DFT results

formula & symmetry & system & functional & remark & result \\
\hline
Au6SrSi & R-3m & (10-10) surface, 9.7 Å thick layer & DFT-r2SCAN & - & ⟨d_NN⟩ 2.574 angstrom; separation of the film's two opposite outermost atomic planes 8.633 angstrom; minimum atomic pair distance r_min 2.419 angstrom \\
HgZn3Se4 & Cm & - & MACE-MPA-0 (machine-learned potential) & - & mean atomic volume 25 Å³/atom \\
Ag8Ge & - & film with its surfaces parallel to the (100) planes, thickness ≈ 9 Å & DFT-PBEsol & - & work function φ 4.4 eV \\
AlTa2 & I4/mcm & (101) surface, 5.9 Å thick layer & DFT-PBEsol & - & DOS within ~0.2 eV of E_F 0.884 states/eV per atom \\
Sc3PdGa2 & - & (101) film, about 9 Å thick ({310} on the underlying cubic axes), with In for the outermost Ga & vdW-DF-cx & - & work function φ 3.0 eV \\
Y3CuSiS7 & P63 & Sb substituting for S (site 2 of 3), 1 in 14 & DFT-PBEsol & doubtful & substitutional energy 3.7 eV \\
Co3Ti4 & P63/m & - & DFT-r2SCAN & - & mean atomic volume 14 Å³/atom \\
In3Au4Pd2 & - & film with its surfaces parallel to the (001) planes, ~8 Å thick, indexed on the ordered crystal's axes, outermost In replaced by Sn & DFT-r2SCAN & - & DOS within ~0.2 eV of E_F 0.349 states/eV per atom \\
L10 VIr & P4/mmm & Sb substituting for Ir, 1 in 16 & DFT-HSE06 & - & DOS within ~0.4 eV of E_F 0.565 states/eV per atom \\
RuLa3Te & C2/m & - & DFT-PBEsol & - & Debye temperature derived from elastic moduli 191.6 K \\
Mo3TiTe8 & Pmm2 & - & r²SCAN+rVV10 & - & a-axis length 3.576 angstrom; unit cell dimension b 13.99 angstrom; lattice parameter c 6.238 angstrom \\
Bi2Ti6P & P-62m & (10-10) surface, 6.3 Å thick layer & DFT-PBEsol & - & surface energy γ 1.3 J/m² \\
Zn5Au2Pd & C2/m & Ni_{Pd} center, site fraction 1/4 & N12 & doubtful: it includes the strain energy of another functional's geometry & substitutional energy 0.8 eV \\
BiCaS2Cl & C2/m & (100) surface, 6.6 Å thick layer & BEEF-vdW & doubtful: it includes the strain energy of another functional's geometry & surface energy γ 0.4 J/m² \\
Heusler AlCo2Ta & - & (110) surface, 4.2 Å thick layer & DFT-r2SCAN & - & DOS within ~0.2 eV of E_F 0.805 states/eV per atom; DOS spin polarization near E_F -1.88 %; maximum atom-resolved spin moment 0.959 μB \\
VMoWSe6 & - & 2D sheet & HSEsol & doubtful: the k-mesh, or the interpolation on it, may be too coarse & ionization potential 5.9 eV \\